Computed values

AlSb (F-43m), Mn in an interstitial position by DD-RSH-CAM (remark: the guest may have taken a host atom's site; this charge state isn't settled) => distance between Mn and its nearest neighbor Al in the -1 charge state 2.61 Å